Computed values

transition-state theory on PBEsol predicts that a Ru monomer at a close-packed step on Pd(100) (remark: the same calculation in r2SCAN+rVV10 missed its lab check on barriers; the adatom is metastable, as it's lower once it enters or rearranges the surface) has a hop frequency per pathway for crossing the descending step at 25 °C of 9.9e-14 s⁻¹, a hop frequency per pathway for crossing the descending step at 100 °C of 1.3e-08 s⁻¹, a hop frequency per pathway for crossing the descending step at 250 °C of 0.0093 s⁻¹ and a hop frequency per pathway for crossing the descending step at 400 °C of 16 s⁻¹.
transition-state theory on r2SCAN+rVV10 with RPBE's prefactor predicts that a Sb monomer at a close-packed step on Ni(100) (remark: this method missed its lab check on barriers) has a hop frequency per pathway for crossing the descending step at 25 °C of 2.5e-10 s⁻¹, a hop frequency per pathway for crossing the descending step at 100 °C of 6.6e-06 s⁻¹, a hop frequency per pathway for crossing the descending step at 250 °C of 0.71 s⁻¹ and a hop frequency per pathway for crossing the descending step at 400 °C of 440 s⁻¹.
transition-state theory on PBEsol gives a single Au atom adsorbed at the B step edge (triangular microfacet) of Hf(0001) (remark: the same calculation in r2SCAN+rVV10 missed its lab check on barriers) a hop frequency per pathway for crossing the descending step at 25 °C of 1.1 s⁻¹, a hop frequency per pathway for crossing the descending step at 100 °C of 300 s⁻¹, a hop frequency per pathway for crossing the descending step at 250 °C of 190000 s⁻¹ and a hop frequency per pathway for crossing the descending step at 400 °C of 6.6e+06 s⁻¹.
transition-state theory on RPBE with PBEsol's prefactor predicts that a single Co adatom at a B step (with a triangular microfacet) of Zr(0001) (remark: the same calculation in r2SCAN+rVV10 missed its lab check on barriers; the program warned about an electronic state; functionals disagree on its spin; the slab's magnetism may be an artefact) has a hop frequency per pathway for crossing the descending step at 25 °C of 1.1e-10 s⁻¹, a hop frequency per pathway for crossing the descending step at 100 °C of 3.4e-06 s⁻¹, a hop frequency per pathway for crossing the descending step at 250 °C of 0.48 s⁻¹ and a hop frequency per pathway for crossing the descending step at 400 °C of 340 s⁻¹.
transition-state theory on RPBE with PBEsol's prefactor predicts that a single Ru adatom at a B step (with a triangular microfacet) of Ru(0001), with Ni in every third edge site (remark: the same calculation in r2SCAN+rVV10 missed its lab check on barriers; functionals disagree on its spin; the added element's arrangement is assumed) has a hop frequency per pathway for crossing the descending step at 25 °C of 1000 s⁻¹, a hop frequency per pathway for crossing the descending step at 100 °C of 80000 s⁻¹, a hop frequency per pathway for crossing the descending step at 250 °C of 1.2e+07 s⁻¹ and a hop frequency per pathway for crossing the descending step at 400 °C of 1.8e+08 s⁻¹.